Compound  Space group  Case  Functional  Remark  log₁₀ c$_v$ for 50% H trapping at 100 °C (c$_v$ in vacancies per host atom)  log₁₀ c$_v$ for 50% H trapping at 400 °C (c$_v$ in vacancies per host atom)  log₁₀ c$_v$ for 50% H trapping at 800 °C (c$_v$ in vacancies per host atom)
Ta$_4$N$_3$  No. 139  V_N–H complex, minimum-energy site among the crystallographically distinct N positions  r²SCAN  not checked against measurements; a site further from the vacancy may bind it more  -1.1  -0.8  -0.7